Computed values

## Au3Sn3Bi(0001) (R-3), 12.1 Å film
DFT-HSE06 results
density of electronic states g(E) within roughly 0.2 eV on either side of the Fermi level: 0.512 states/eV per atom

## orthorhombic CrB(100), 4.3 Å film
DFT-r2SCAN results
density of electronic states g(E) within roughly 0.2 eV on either side of the Fermi level: 0.882 states/eV per atom